Calculated properties

Crystal  Symmetry  Functional  Remark  Enthalpy of mixing ΔH_mix from the P21 end members SrAlSiN3 and SrAlSiP3 [meV/atom]
Sr2Al2Si2P5N  P1  DFT-r2SCAN  doubtful: the cell and its end members may not have kept one structure  37.05